{"compound": "magnesium zinc oxide Mg3Zn4O7", "space_group": "R3m", "system": "R3m order with 14% unlike pairs", "method": "rigid-ion Morse (force field)", "energy per atom referenced to the R3m-ordered phase with 29% unlike pairs [meV per atom]": 0.107}
{"compound": "Na2TaO3", "space_group": "C2/m", "method": "r2SCAN", "calculated band gap [eV]": 0.99}
{"compound": "silicon dioxide (SiO2)", "space_group": "C222_1", "system": "+2% biaxial strain in the (001) plane", "method": "CHGNet 0.3.0 (machine-learned potential)", "strain energy E_s [meV per atom]": 2.019, "⟨σ_∥⟩ (tension positive) [GPa]": 1.003}
{"compound": "Mo1 S3 Se1 W1", "space_group": "Cm", "system": "+1.5% biaxial strain in the (100) plane, other dimensions held", "method": "HSE06@PBE", "calculated minimum vertical band gap [eV]": 1.924}